Within r²SCAN, Ba$_3$MoS$_6$ [Cmc2$_1$, No. 36] is found to have a formation energy from the elements of -1.61 eV per atom.

Al$_2$FePd [Fm$\bar{3}$m, No. 225] was studied in r²SCAN, where its formation energy from the elements equals -0.54 eV per atom.

Within r²SCAN, Co4Ni [R-3m] is found to have a formation energy from the elements of 0.00 eV per atom.

K3Ti4(CN2)8 [P-3m1] was studied in r²SCAN, where its formation energy from the elements equals -0.47 eV per atom.